DFT results

Q: What does r²SCAN give for Zn substituting for Ga (next to 2 N) in Ga4NAs3 (space group Amm2) (1 in 16)?
A: The substitution energy is 0.1 eV.

Q: What does PBEsol give for RuCo4Ag3 (space group P1)?
A: The net magnetization is 0.9 μB/atom.

Task: estimate the MACE-MPA-0 (machine-learned potential) result for potassium strontium cadmium oxide (K₂SrCd₂O₄) (space group C2/m, no. 12).
Answer: average volume per atom 20 Å³/atom

Q: What does r2SCAN+D3(BJ) give for the (100) surface of SrZn2AlSi (space group I4mm) (8.5 Å film)?
A: The specific surface energy is 1.2 J m⁻².

Q: What does r²SCAN give for a (11-20)-oriented surface of rhodium zinc antimonide (Rh₃Zn₂Sb) (space group P-3m1, no. 164) (8.7 Å thick film)?
A: The N(E) within ~0.2 eV of E_F is 0.457 states/eV per atom.

Task: estimate the MS-B86bl result for a (11-20) film of Ag₅Al intermetallic (t_film ≈ 9 Å, surface ∥ parent {110}_cubic).
Answer: N(E) within ~0.2 eV of E_F 0.365 states/eV per atom

Q: What does r2SCAN+D3(BJ) give for a (010)-oriented surface of barium oxide (BaO₃) (space group Aea2, no. 41) (7.1 Å thick film)?
A: The electron affinity (EA) is 1.4 eV.

Task: estimate the TASK result for the In_{V} defect in CsCl-type VRu (x_In = 25%).
Answer: N(E) within ~0.4 eV of E_F 0.687 states/eV per atom, electron spin polarization in an energy window around E_F 70.38 %, M_tot per cell 2.248 Bohr magnetons and highest spin moment of any atom 1.328 Bohr magnetons

Task: estimate the r²SCAN result for the V_{O}⁰ defect (next to 2 Ca, 2 Mg and 2 Zn) in calcium magnesium zinc oxide (CaMg₆ZnO₈) (space group P4/mmm, no. 123) (32-atom supercell, referenced to the pure elements).
Answer: defect formation energy 5.8 eV

Q: What does r²SCAN give for the Co_{Al} defect (site 3 of 3) in FeAl₆ intermetallic (space group Cmcm, no. 63) (1 of 24 replaced)?
A: The substitution energy is 0.4 eV.

Task: estimate the r2SCAN+SOC result for the Sn_{In} defect (site 3 of 3) in scandium indium gallium nitride (Sc₃In₃Ga₂N₈) (space group Pm, no. 6) (1 of 6 replaced) (remark: doubtful: it includes the strain energy of another functional's geometry).
Answer: substitution energy 1.1 eV

Q: What does HSE06 give for copper aluminum sulfide (Cu₂AlS₃) (space group Cm, no. 8)?
A: The N(E) within ~0.4 eV of E_F is 0.395 states/eV per atom.

Task: estimate the PBEsol result for the Sb_{Te} defect (site 3 of 4) in a sheet of Hf₅Se₆Te₄ (1 of 8 replaced).
Answer: work function 5.1 eV

Task: estimate the r²SCAN result for a (0001)-oriented surface of Hf₃ZrIn₃ intermetallic (space group P6₃/m, no. 176) (7.5 Å thick film).
Answer: specific surface energy 1.4 J m⁻²

Task: estimate the r²SCAN result for a (001)-oriented surface of NbRu₆Al₅ intermetallic (space group Immm, no. 71) (12.7 Å thick film).
Answer: nearest-neighbor distance averaged over all atoms 2.579 angstrom, vertical distance between the film's topmost and bottommost nuclei 10.63 angstrom and minimum nearest-neighbour distance 2.557 angstrom

Task: estimate the EAM (force field) result for Pt₅Ni₄Cu intermetallic (space group P4/mmm, no. 123).
Answer: single-crystal elastic constant C44 86.63 GPa, isotropic Poisson ratio (VRH) 0.377, polycrystalline longitudinal sound velocity 4.136 km/s, isotropic aggregate V_S 1.838 km/s and θ_D^el 265.0 K

Q: What does r²SCAN give for Ta3WRu2 (space group P4/mmm)?
A: The formation energy is -0.3 eV/atom.

Measurements on Ag2MoO4 (Fd-3m) find a formation enthalpy of -839.3 kJ/mol.
Task: estimate the HSE06 result for Ag₂MoO₄ (silver molybdate) (space group Fd-3m, no. 227).
Answer: formation energy -1.2 eV/atom

Q: What does HISS give for a (110)-oriented surface of PdAgZn₂ intermetallic (space group Fm-3m, no. 225) (8.7 Å thick film)?
A: The work function is 4.7 eV.

Task: estimate the mBEEF result for a neutral As vacancy in NiZnAs (space group F-43m) (24-atom cell, from the pure elements) (remark: doubtful: it includes the strain energy of another functional's geometry).
Answer: defect formation energy 2.6 eV

Task: estimate the PBEsol+D3 result for the Hᵢ⁰ defect in Ba₂Sr₇ intermetallic (space group P-31m, no. 162) (calculated in a cell of 27 atoms) (remark: doubtful).
Answer: M_tot per cell 0.002 Bohr magnetons and highest spin moment of any atom 0.000 Bohr magnetons

Task: estimate the r2SCAN+rVV10 result for the V_{O}⁰ defect (2-fold site) in glaserite-type K₃NaMo₂O₈ (space group P-3m1, no. 164) (42-atom supercell, referenced to the pure elements).
Answer: defect formation energy 5.1 eV

Q: What does PBEsol give for the V_{La}⁰ defect (next to 8 La and 4 Mg) in Mg₄La₃ intermetallic (space group I4/mmm, no. 139) (calculated in a cell of 35 atoms)?
A: The N(E) within ~0.4 eV of E_F is 0.993 states/eV per atom.

Task: estimate the PBEsol result for GaAlAsSb (space group P2/m, no. 10).
Answer: calculated band gap 0.0 eV